Q: What does transition-state theory on HSE06-D3(BJ)//r2SCAN+rVV10 give for the reaction SiH2Cl2(g) → SiHCl2* + H* (dissociative adsorption) at the two atoms of one dimer (bare Ge and bare Ge) on clean Ge(001)-(2×1) surface, εxx = εyy = −1.5% (2.48 nm² cell) (remark: r2SCAN+rVV10 missed its lab check on barriers)?
A: The base-10 logarithm of the per-site rate (s⁻¹, per free site) of barrier crossing from the gas at 1 Torr and 300 °C is 0.6, the base-10 logarithm of the per-site rate (s⁻¹, per free site) of barrier crossing from the gas at 1 Torr and 400 °C is 0.7, the base-10 logarithm of the per-site rate (s⁻¹, per free site) of barrier crossing from the gas at 1 Torr and 500 °C is 0.8, the log10 of the surface reaction rate constant in s⁻¹, starting from the adsorbed state, at 300 °C is 6.6, the log10 of the surface reaction rate constant in s⁻¹, starting from the adsorbed state, at 400 °C is 7.3 and the log10 of the surface reaction rate constant in s⁻¹, starting from the adsorbed state, at 500 °C is 7.8.

Q: What does HSE06 ΔSCF on r2SCAN+rVV10 geometries give for a surface O atom (bonded to 3 Hf, and to Mo of the adsorbate; 1.1 Å below the adsorbate-free surface's top heavy atom) beside the adsorbed product of the step O-H* + MoF6 → O-MoF5* + HF on hydroxylated (1̄11) surface of monoclinic HfO₂ with 2.3 terminal and 2.3 bridging OH groups per nm² (coverage 0.76 per nm²) (remark: its lab check passed, but had no case like this; the product may have lower forms)?
A: The O 1s BE (vs. E_vac of the adsorbate-free surface, one-point calibration to experiment) is 535.87 eV and the O 1s BE shift from the substrate signal is 0.67 eV.

Q: What does RPBE//rev-vdW-DF2 give for CH2CHCHC adsorbed on Pt(111) (remark: the same calculation in rev-vdW-DF2 missed its lab check)?
A: The formation energy with CH₄(g) and H₂(g) as reference states is 5.02 eV.

Task: estimate the ωB97M-V//PBE0-D3(BJ) result for gaseous Ru(CO)4(NCMe) (NCMe: acetonitrile).
Answer: spin multiplicity 2S+1 of the electronic ground state 1